First-principles data

At the SevenNet-l3i5 (machine-learned potential) level, the hafnium tantalum nitride HfTa5N6 [P-31m] shows a formation energy of -1.04 eV/atom.
At the PBEsol level, the strontium lanthanum iron oxide SrLaFe2O6 [P4/mmm] (ferromagnetic order) shows a formation energy of -2.36 eV/atom.